Computed values

Formula  Space group  Case  Theory  Remark  Result
Nb6NiAu  Pm-3  -  DFT-PBEsol  without LO-TO splitting  highest zone-center phonon frequency 261 cm⁻¹
CaZnGa  P6_3/mmc  under 0.5 GPa  DFT-r2SCAN  -  density of states within about 0.2 eV of the Fermi level 0.402 states/eV per atom
BSiPN4  R3  +3% (10-10) biaxial strain  DFT-PBEsol  without LO-TO splitting  highest zone-center phonon frequency 1253 cm⁻¹
Pd2AuCu3  P4/mmm  -  DFT-r2SCAN  -  volume 14 Å³ per atom
CsAgSiF6  P312  -  rSCAN  -  computed band gap 4.0 eV
In5AlN5As  P3m1  -  PET-OMAD-S (machine-learned potential)  -  lowest optical phonon at the zone centre (negative if imaginary) 26.24 cm⁻¹
Ti3O  R-3c  -  DFT-HSE06  -  density of states within about 0.2 eV of the Fermi level 0.297 states/eV per atom
CdHgZn3S3Te2  Cm  -  DFT-HSE06  -  volume 25 Å³ per atom
PbMnF6  R-3m  -  PET-OMat-S (machine-learned potential)  -  volume 13 Å³ per atom
1T-VTe2  P-3m1  -4.5% biaxial strain in the (0001) plane, other dimensions held  HSE06+D3(BJ)  without LO-TO splitting  highest zone-center phonon frequency 298 cm⁻¹
Ca4PCl5  C2/m  -1% uniaxial strain along [100]  DFT-r2SCAN  -  energy relative to the unstrained cell 0.596 meV/atom; uniaxial stress, positive in tension -0.703 GPa
Hf2ThO3I6  Cm  -  r2SCAN+D3(BJ)  -  formation energy -2.2 eV per atom
Y2FeNi  P4/mmm  -  PET-OMat-S (machine-learned potential)  -  highest zone-centre vibration of the computed cell 195.5 cm⁻¹
In4SbBi3  P-43m  -  PET-OMat-S (machine-learned potential)  without LO-TO splitting  highest zone-center phonon frequency 145 cm⁻¹
YAlO2S  P4mm  using the BiAlO2S cell parameters  BLYP  -  lowest optical phonon at the zone centre (negative if imaginary) 158.0 cm⁻¹
Cu3InAl2  P4/mmm  -  PET-OMat-S (machine-learned potential)  doubtful: the cell is unstable against strain in DFT  elastic constant C11 90.26 GPa; elastic constant C12 86.93 GPa; elastic constant C13 78.80 GPa; elastic constant C33 93.89 GPa; elastic constant C44 -33.86 GPa
OsOBr2  Immm  using the OsOCl2 cell parameters  DFT (LDA)  -  density of states within about 0.2 eV of the Fermi level 0.238 states/eV per atom; mean Fermi velocity 7.571 10⁵ m/s
Cs2Li4Br3Cl3  I222  -  MS0  -  energy of mixing from CsLi2Br3 and CsLi2Cl3 in the P-4m2 structure 4.477 meV/atom
CdIr2Sn2  P-3m1  -  r2SCAN+D3(BJ)-ATM  -  density of states within about 0.2 eV of the Fermi level 0.359 states/eV per atom
orthorhombic copper germanide  -  -  r2SCAN+D3(BJ)-ATM  -  volume 12 Å³ per atom
Sc2PN  P4/mmm  -  DFT-HSE06  without LO-TO splitting  highest zone-center phonon frequency 450 cm⁻¹
W2V2Si3Ge  Pm  using the W2Ti2Si3Ge cell parameters  DFT-PBEsol  -  density of states within about 0.2 eV of the Fermi level 0.779 states/eV per atom
Pt2Al3  I4/mmm  using the Ru2Al3 cell parameters  DFT (LDA)  -  density of states within about 0.2 eV of the Fermi level 0.228 states/eV per atom
Ga2SiTe  I-42d  -  DFT-PBEsol  -  computed band gap 0.8 eV
ZrAu2  I4/mmm  -  WC  -  formation energy -0.6 eV per atom
ordered Rb0.8Cs0.2H  R-3m  -  DFT-PBEsol  -  shear modulus (Hill average) 8.71 GPa; Young's modulus (Hill average) 20.98 GPa; elastic constant C11 22.67 GPa; elastic constant C12 5.66 GPa; elastic constant C13 7.12 GPa
AuCuHgSnS4  I-4  -  DFT-PBEsol  -  computed band gap 0.0 eV
CaHgF4  P4/mmm  -  B3PW91  -  computed band gap 4.6 eV
SrBi2ZrO6  R-3  -  DFT-HSE06  -  computed smallest direct gap 3.915 eV
AuAlS2  C2/c  -  DFT-r2SCAN  -  volume 19 Å³ per atom
ordered ZnSe0.125Te0.875  P-42m  -  PBEsol+D3(BJ)  -  computed band gap 1.2 eV
Ca3BN3  P4/mmm  -  DFT-HSE06  -  computed band gap 1.4 eV